Calculated properties

According to PET-OMat-S (machine-learned potential), Cr2In3NiO6 in No. 12 (remark: not the ground state) has a transverse wave speed cT in a polycrystalline solid of 3.085 km/s and a Debye temperature ΘD from the average sound velocity of 433.8 K.

According to r2SCAN+D3(BJ)-ATM, GaNaSe2 in No. 122 has a volume per atom of 25.8 Å³ per atom.

According to r2SCAN, Mg5O6Zn in No. 164 (under biaxial strain of +2.25% in the (0001) plane) has a lattice thermal conductivity at 300 K, averaged over x, y and z of 11.09 W m⁻¹ K⁻¹, a κph(300 K) perpendicular to the c axis of 13.09 W m⁻¹ K⁻¹, a c-axis lattice thermal conductivity at 300 K of 7.085 W m⁻¹ K⁻¹ and an isotopically pure lattice thermal conductivity κ_pure at 300 K, averaged over x, y and z of 11.51 W m⁻¹ K⁻¹.

According to DD-PBE0, Ag2CdSiSe3Te in Cm (+1.5% biaxial strain in the (100) plane) has a theoretical Eg^dir of 1.121 eV.

At the N12 level, Ba4BiCl5 in Immm (remark: doubtful) shows a direction-averaged optical dielectric constant of 4.309 and an isotropically averaged refractive index n(λ → ∞) of 2.076.

At the r2SCAN level, SSc2Te in No. 194 (with the lattice vectors of Y2TeS) (remark: doubtful) shows a phonon resistivity ρph perpendicular to c at T = 300 K of 74.08 μΩ-cm, a ρph(300 K) along c of 204.7 μΩ-cm, a dimensionless electron–phonon coupling λel-ph of 0.197 and an electronic mean free path ℓ at 300 K of 5.858 nm.

At the LDA level, Al4As3In2P3 in No. 156 (under biaxial strain of -1% in the (0001) plane) (remark: doubtful: the result may owe much to the strain of another method's geometry) shows a theoretical Eg^dir of 0.721 eV.

At the TM level, Sb2S2Te in C2/m (remark: doubtful) shows a me* of 0.17 mₑ.